Simulation summary

formula & system & functional & remark & interlayer binding energy (per interface) [meV/Å²] \\
\hline
a stack of α-In2Se3-type Ga2Se3 (fourfold side down), α-In2Se3-type Ga2Se3 (fourfold side up) and α-In2Se3-type Ga2Se3 (fourfold side down) (bottom to top) in AbBcA BaCcB CaAbC stacking & sites lettered from the bottom, anions in capitals & optB86b-vdW & not checked against measurements; sensitive to the choice of valence shells & 19.71 \\